Calculated properties

Crystal; Symmetry; System; Functional; Remark; Result
amorphous In-Ga-Zn oxide (In:Ga:Zn = 1:1:2); -; O atom (bonded to 1 In and 3 Zn at 1.97 to 2.25 Å), defect-free, quenched sample 8; r²SCAN with semicore states; "such values missed their lab check; a learned potential made the glass"; ¹⁷O quadrupole coupling constant (C_Q) 3.21 MHz
Ge4Se3S; P-1; N on S's site, an ordered alloy; hybrid DFT (HSE06); -; "shortest N–Ge bond length, q = 0 1.87 Å; displacement of N from the lattice site in charge state 0 0.42 Å; shortest N–Ge bond length, q = -1 1.92 Å; displacement of N from the lattice site in charge state -1 0.39 Å"
reaction Al(MeCp)I2* → Al(MeCp)I* + I* on Al-terminated D023-ZrAl3(110); -; -; rev-vdW-DF2; this method puts whole depositions too far uphill; reaction energy with each species adsorbed separately -0.31 eV
isolated slab with 6 metal-atom layers built from bulk P42/nmc Hf0.5Zr0.5O2 in the (101) orientation; -; indexed on a 3.6 × 3.6 × 5.2 Å cell, Hf and Zr in alternate planes, bare, doped with 2 Lu for Hf and 1 O vacancy per 45 Å² cell, dopants in the outermost cation layer; r²SCAN+rVV10; "not checked against measurements; the doped film is only metastable; the k-mesh can miss a band edge; 4f levels left out"; "IE (dopant-side face) 6.68 eV; VBM depth below the far-side vacuum level 7.00 eV; χ (dopant-side surface) 2.42 eV; EEA at the face opposite the dopant side 2.74 eV; theoretical energy gap (counting any surface states) 4.26 eV"
GaAs(111)B-2×2 free of foreign adsorbates; -; reaction H2S(g) → SH* + H* (dissociative adsorption) at two atoms of one trimer (bare As and bare As), 1.66 nm² cell; transition-state theory on ωB97M-V//r²SCAN+rVV10; r2SCAN+rVV10 missed its lab check on barriers; "decadic logarithm of the rate per available site in 1/s, from the gas phase over the barrier, at 1 Torr and 400 °C -11.3; decadic logarithm of the rate per available site in 1/s, from the gas phase over the barrier, at 1 Torr and 550 °C -8.7; decadic logarithm of the rate per available site in 1/s, from the gas phase over the barrier, at 1 Torr and 700 °C -6.8; log10(k/s⁻¹) from the adsorbed state at 400 °C -4.4"
amorphous multicomponent oxide with In, Ga and Zn cations in a mole ratio of 5:1:6; -; "O atom (bonded to 3 In; 2.94 Å from the defect) at an O vacancy holding one H (charge +1; as H on metal; the missing O was bonded to 3 In and 1 Ga; nearest metals Ga at 1.7 Å, In at 2.4 Å, In at 2.4 Å, In at 2.8 Å and Zn at 3.5 Å)"; HSE06 on r²SCAN geometries; "such values missed their lab check; a learned potential made the glass"; ¹⁷O quadrupole coupling constant (C_Q) 6.16 MHz
non-crystalline In-Ga oxide of metal composition In:Ga = 1:5; -; "O atom (bonded to 2 Ga; 3.90 Å from the defect) at an O vacancy holding one H (charge +1; as H on metal; the missing O was bonded to 4 Ga; nearest metals Ga at 1.9 Å, Ga at 2.1 Å, Ga at 2.5 Å, Ga at 2.7 Å and Ga at 3.0 Å)"; HSE06 on r²SCAN geometries; "such values missed their lab check; a learned potential made the glass; the structure isn't a minimum in HSE06; includes a lasting rearrangement of the glass"; ¹⁷O quadrupole coupling constant (C_Q) 5.42 MHz
gaseous Cr(CO)5(PH3); -; name: pentacarbonyl(phosphine)chromium; binary-encounter-Bethe (BEB) theory on G0W0 levels//ωB97X-D3(BJ); not checked against measurements; "peak electron-impact total ionization cross section (TICS) 24.1 Å²; electron energy at which the ionization cross section peaks 88 eV"
dissociation of adsorbed CH3CH(CH3)OH into adsorbed CH3C(CH3)OH and H on Cl-precovered Rh(111) (6.0 Cl atoms per nm²); -; 1.01 nm² cell; harmonic transition-state theory on RPBE//rev-vdW-DF2; "the barrier may be too high, as the path starts above the reactants' lowest state; the barrier may be too low, as DFT didn't follow the whole path; may be too fast, as any rise to the separated fragments isn't counted; the reactant is unbound in this method, so this means little"; "log10(k1/s⁻¹), forward step, T = 200 °C 2.1; log10(k1/s⁻¹), forward step, T = 300 °C 3.9; log10(k1/s⁻¹), forward step, T = 400 °C 5.2"
4H-SiC (P63mc) with Pb on 6.25% of the C sites (3.0×10²¹ cm⁻³); -; periodic array of neutral dopants, site beside 4 Si (hexagonal), at the undoped r2SCAN lattice, site symmetry 3m, no spin-orbit coupling; HSE06 on r²SCAN geometries; "not checked against measurements; the structure may be peculiar to so small a cell; another form is close in energy, and other methods may prefer it; a negative gap means that bands overlap; the doped cell is a semimetal"; theoretical energy gap between the highest occupied and lowest unoccupied bands of the doped cell on the k-point mesh -0.803 eV
amorphous Ga-Zn oxide (Ga:Zn = 2:1); -; "Zn atom (neighbours O at 1.93, 1.96, 2.00 and 2.02 Å; nearest metal Ga at 3.18 Å; 4.7 Å from the defect) at an O vacancy holding one H (charge 0; as H on metal; the missing O was bonded to 2 Ga and 1 Zn; nearest metals Zn at 1.7 Å, Ga at 2.1 Å, Ga at 2.5 Å, Ga at 3.0 Å and Ga at 3.2 Å)"; DFT (r2SCAN); "a learned potential made the glass; it may ionize in a larger cell; this form is never the stable one in HSE06"; "s-orbital spin population in the atom's PAW sphere 0.003 electrons; p contribution to the atom's net spin in its projector augmented-wave (PAW) sphere 0.001 electrons; on-site d spin population (PAW sphere) 0.001 electrons"
(111) face of TiN with a full O adlayer, one-third H-capped, occupying the positions of the missing next N layer; -; "Si atom (in Cl5Si2; bonded to 3 Cl and Si) of the adsorbed product of the step O-H* + Si2Cl6 → O-Si(SiCl3)Cl2* + HCl (SiCl3 = trichlorosilyl), coverage 1.08 per nm²"; PBEsol ΔSCF on r²SCAN+rVV10 geometries; "not checked against measurements; an idealized termination; the product may have lower forms"; Si 2p3/2 binding energy shift with respect to Si bound to 3 Cl and another Si in gaseous Si2Cl6 (adsorbate-free surface's work function added) -2.53 eV
unpassivated clean GaSb(110) surface; -; "reaction PH2C(CH3)3(g) → PHC(CH3)3* + H* (dissociative adsorption; PHC(CH3)3 goes to the Ga atom and H to the Sb atom) at two bonded surface atoms (bare Ga and bare Sb), 1.58 nm² cell"; rev-vdW-DF2//r²SCAN+rVV10; not checked against measurements; "reactant adsorption energy (negative if bound) -0.97 eV; energy of the product relative to the separated reactants -0.13 eV"
gaseous Al(OSiH3); -; name: (siloxo)aluminium; G0W0@ωB97X-D3(BJ)//ωB97X-D3(BJ); not checked against measurements; "electron binding energy of occupied level 2, numbered downward from the highest with degenerate levels taken together 11.6 eV; electron binding energy of occupied level 3, numbered downward from the highest with degenerate levels taken together 13.7 eV; electron binding energy of occupied level 4, numbered downward from the highest with degenerate levels taken together 15.3 eV; electron binding energy of occupied level 5, numbered downward from the highest with degenerate levels taken together 18.5 eV; electron binding energy of occupied level 6, numbered downward from the highest with degenerate levels taken together 30.0 eV"
Al2O3 on As-terminated In0.5Ga0.5As(001); -; "Al atom (bonded to 1 F at 1.70 Å and 4 O at 1.82 to 2.03 Å; bonded to the added F; 2.3 Å into the amorphous Al2O3 from the interface) at an As dangling bond (backed by one As, one Ga and one In) with added F (charge -2; at the interface) in a stack"; HSE06 ΔSCF; "atoms' shifts narrowly missed their lab check; one small model of the interface; the alloy is an ordered stand-in; the passivant doesn't stay bonded at the defect; the defect has rebonded away from its first site; the frozen core made Al's shifts 12% off in test molecules"; Al 2p chemical shift from the average binding energy in the bulk-like region of the amorphous Al2O3 in the absence of the defect -1.12 eV
reaction Al(iPr-amd)Cl* → Al(iPr-amd)* + Cl* on Al/Cu-terminated η2-CuAl(001) (axes b < c < a); -; iPr-amd: N,N'-diisopropylacetamidinate; harmonic transition-state theory on RPBE//rev-vdW-DF2; -; "log10(k1/s⁻¹), forward step, T = 200 °C 8.2; log10(k1/s⁻¹), forward step, T = 300 °C 9.3; log10(k1/s⁻¹), forward step, T = 400 °C 10.1; log10 of the reverse rate constant in s⁻¹ at 300 °C, per site at unit coverages 8.9"
amorphous multicomponent oxide with In, Ga and Zn cations in a mole ratio of 3:1:1; -; "In atom (with a share of the trapped electrons; neighbours O at 2.17, 2.18, 2.30 and 2.35 Å; nearest metal In at 2.87 Å; 4.0 Å from the defect) at interstitial H (charge -1; as a hydroxyl; nearest metals Ga at 2.4 Å, Ga at 2.4 Å, In at 3.0 Å, In at 3.0 Å and Zn at 3.3 Å)"; HSE06 on r²SCAN geometries; "such values missed their lab check, which had only other elements; a learned potential made the glass; metals trap two of the electrons, and in HSE06 such forms are almost never as stable as charge +1; includes a lasting rearrangement of the glass"; "C_Q (e²qQ/h) of ¹¹⁵In -376 MHz; asymmetry ηQ of the quadrupole coupling tensor 0.29"
the reaction cyclo[CH(SiI2)CHCHCHCH]* → cyclo[CH(SiI)CHCHCHCH]* + I* on Si-terminated Mo5Si3(110); -; -; optB88-vdW//rev-vdW-DF2; "not checked against measurements; a bond is so stretched that an adsorbate may be little more than its pieces"; reaction energy with each species adsorbed separately -0.58 eV
second activated complex formed as water breaks the Si–O bond of Si(OH)3-OSi(OH)2F (a cluster mimicking SiO2) with the help of H3PO4 in an aqueous medium; -; "3 further explicit waters, etchant at 1 mol/L, associative path; at this point: Si-O breaks and 2 H transfers"; B3LYP-D4/C-PCM; -; "Si(central)–O(leaving) bond length 1.927 Å; abs(ν_imag) 556 1/cm"
Ti(N(CH3)2)4(gas) + 2 SiH4(gas) → TiSi2(solid) + 2 HN(CH3)2(gas) + 2 CH3NCH2(gas) + 4 H2(gas); -; -; RPBE//rev-vdW-DF2; this method missed its lab check, putting depositions too far uphill; "electronic energy change of the reaction, ΔE 1.73 eV; thermodynamic driving force as ΔG of reaction at 200 °C, each gas at 1 bar -1.58 eV; thermodynamic driving force as ΔG of reaction at 300 °C, each gas at 1 bar -2.21 eV; thermodynamic driving force as ΔG of reaction at 400 °C, each gas at 1 bar -2.85 eV"
reaction NiCl* → Ni* + Cl* on Ni/Si-terminated NiSi(010) (axes b < a < c); -; -; optB88-vdW//rev-vdW-DF2; this method puts whole depositions too far uphill; reaction energy with each species adsorbed separately -0.16 eV
InSb (F-43m) at a substitutional Si doping level of 9.0×10²⁰ cm⁻³ (Sb-site dopant fraction x = 6.25%); -; periodic array of neutral dopants, at the undoped r2SCAN+rVV10 lattice, no spin-orbit coupling; HSE06 on r²SCAN geometries; this method missed its lab check; "doping-induced increase in optical bandgap 0.579 eV; hole effective mass from the plasma frequency 0.392 m₀; ħω_p 1.78 eV"
amorphous In-Ga-Zn oxide (In:Ga:Zn = 1:4:1); -; "O atom (neighbours Ga at 1.84 Å (which has 4 O), Ga at 1.92 Å (5 O), In at 2.15 Å (4 O); 5.39 Å from the defect) at an O vacancy holding one H (charge 0; as H on metal; the missing O was bonded to 3 Ga and 1 Zn; nearest metals Ga at 1.7 Å, Ga at 1.9 Å, Ga at 2.5 Å, Zn at 2.7 Å and Ga at 3.6 Å)"; DFT (r2SCAN); "not checked against measurements; a learned potential made the glass; it may ionize in a larger cell; this form is never the stable one in HSE06"; "one-third of the trace of the ¹⁷O hyperfine tensor -89.0 MHz; principal value of A(¹⁷O) with the smallest magnitude -74.0 MHz; intermediate-magnitude ¹⁷O A-tensor principal component -74.0 MHz; principal ¹⁷O hyperfine coupling constant of largest magnitude -121 MHz"
the gas-phase oxidative addition Ru(chd)(CO)2 + HBr → RuH(chd)Br(CO)2; -; chd: 1,3-cyclohexadiene; ωB97X-D3(BJ); the path may end in a higher isomer of the product; "r_Br–H (broken bond, product geometry) 4.06 Å; Mayer bond order (MBO) of the cleaved Br–H bond in the product 0.02; newly formed Ru–Br bond distance in the product 2.58 Å; product Mayer bond order for the newly created Ru–Br bond 0.80; newly formed Ru–H bond distance in the product 1.58 Å; product Mayer bond order for the newly created Ru–H bond 0.79"
non-crystalline In-Zn oxide of metal composition In:Zn = 1:3; -; "Zn atom (bonded to 4 O; 2.95 Å from the defect) at an O vacancy holding one H (charge +1; as H on metal; the missing O was bonded to 4 Zn; nearest metals Zn at 1.9 Å, Zn at 2.0 Å, Zn at 2.0 Å, Zn at 3.0 Å and Zn at 3.5 Å)"; DFT (r2SCAN); "such values missed their lab check; a learned potential made the glass"; "⁶⁷Zn quadrupolar coupling constant C_Q 30.9 MHz; asymmetry ηQ of the quadrupole coupling tensor 0.34"
periclase (MgO); -; B incorporated on the Mg sublattice adjacent to Sc incorporated on the Mg sublattice (B(Mg)–Sc(Mg)), charge +1, spin 1/2, about Cs symmetry, nucleus: O with 6 Mg at 2.09 to 2.12 Å, 2.99 Å from the atom with the most spin; hybrid DFT (HSE06); -; "a_iso(¹⁷O) -7.12 MHz; ¹⁷O dipolar hyperfine coupling T (A∥ = a_iso + 2T) -0.36 MHz; oxygen-17 quadrupole coupling constant (QCC) 0.47 MHz; asymmetry of the EFG tensor 0.04; net spin within the atom's Voronoi cell 0.002 electrons; s-orbital spin population in the atom's PAW sphere 0.001 electrons"
tetragonal SrTiO3; I4/mcm; Mo incorporated on the Ti sublattice (Mo(Ti)), net spin 1 μB at charge +1 and 2 μB at charge 0; HISS + one-dimensional multiphonon theory with HSE06 coupling; "depends on the cell's size; may include a distortion of the host itself; from an extrapolated curve; other routes probably dominate; such values missed their lab check badly, and real capture can be far faster"; σp (direct multiphonon, 300 K, q = 0) 6e-23 cm²
hydroxylated anatase TiO2(001), with 4.7 terminal OH per nm²; -; "reaction O-H* + Si2Cl6 → O-Si(SiCl3)Cl2* + HCl (first ligand exchange; SiCl3 = trichlorosilyl), 1.28 nm² cell"; r²SCAN+rVV10; other bonds change too; r(Si-O), bond formed, in the product geometry 1.64 Å
amorphous In-Ga-Zn oxide (In:Ga:Zn = 1:3:6); -; "O atom (bonded to 1 In, 1 Ga and 2 Zn; 2.99 Å from the defect) at an O vacancy (charge 0; the missing O was bonded to 1 Ga and 2 Zn; nearest metals Zn at 1.3 Å, Ga at 1.6 Å, Ga at 2.8 Å, Zn at 2.9 Å and Zn at 3.4 Å)"; HSE06 on r²SCAN geometries; "such values missed their lab check; a learned potential made the glass"; ¹⁷O quadrupole coupling constant (C_Q) 1.64 MHz
cubic Y2O3; Ia-3; Co on Y's site, on the Y site with 6 O neighbours at a mean 2.28 Å, net spin 5 μB at charge +3 and 6 μB at charge +2; DD-r²SCAN; "the same atoms are lower as another defect; may be a broken-symmetry spin state; the spin is unsure; a lower electronic state was found; the host also self-traps holes; such barriers missed their lab check, and real ones can be far lower"; "classical activation energy for hole capture at charge +2, from the CC diagram 0.02 eV; Marcus activation energy for hole capture by the defect in charge state +2 0.02 eV"
non-crystalline In-Ga oxide of metal composition In:Ga = 2:1; -; "O atom (bonded to 3 In and 1 Ga; 3.28 Å from the defect) at an O vacancy with one H 2.6 Å away (charge -1; as H on metal; the missing O was bonded to 2 In and 1 Ga; the metals nearest to the vacant site are In at 1.4 Å, In at 1.9 Å, Ga at 2.2 Å, In at 3.4 Å and In at 3.4 Å)"; DFT (r2SCAN); "not checked against measurements; a learned potential made the glass; metals trap two of the electrons, and in HSE06 such forms are almost never as stable as charge +1; without the cell's charged background, about 0.2 eV higher per unit of positive charge; with the core hole its sign may differ"; "initial-state ΔBE(O 1s) vs. the O mean in the defect-free film 0.13 eV; initial-state oxygen 1s core-electron binding energy minus that of the same atom without the defect -0.11 eV"
oxidation of the Si-Si bond in the silicon cluster model Si(SiH3)(OH)2-SiH3 by H2O2 in aqueous solution; -; 6 further explicit waters, etchant at 1 mol/L, multistep oxidation; ωB97M-V/SMD//B3LYP-D4; "this method missed its lab check; the change with temperature is unreliable"; "Gibbs free energy of activation ΔG‡ at 80 °C for the greatest climb from the reactants or any previously reached minimum 99.0 kJ mol⁻¹; base-10 logarithm of the per-bond Eyring rate in s⁻¹ at 80 °C and an etchant concentration of 1 mol L⁻¹ -1.8"